Compound & Symmetry & Theory & Magnetization M [μB/atom] \\
\hline
S5Sc4SiY2 & C2/m & PBEsol & 0.00 \\
PbCu3Ti2O7 & P63/mcm & r2SCAN & 0.08 \\
ordered Sc0.5Al0.5N & Pmc21 & r2SCAN & 0.00 \\
TiNiH3 & Cmcm & r2SCAN & 0.00 \\